We ran HISS on F on N's site with added H near the interface of Al2O3 on GaN(0001) (6.2 Å into the GaN from interface 1, the Ga face, (0001), of GaN against Al2O3) (remark: one site in one model; shallow levels aren't counted) and found that its equilibrium charge state with EF = E_VBM of GaN is 3 e and its stable charge state for the Fermi level at the GaN conduction band minimum is 1 e.
When interstitial O near the interface of SiO2 on the polar faces of GaN (0.1 Å into the GaN from interface 1, the Ga face, (0001), of GaN against SiO2, bonded to 2 Si at charge 0, bonded to 2 Ga at charge -2) is calculated with TASK (remark: one site in one model; shallow levels aren't counted; the defect moves or rebonds away from this site), the equilibrium charge state with EF = E_VBM of GaN is 0.00 e and the stable charge state for the Fermi level at the GaN conduction band minimum is -2 e.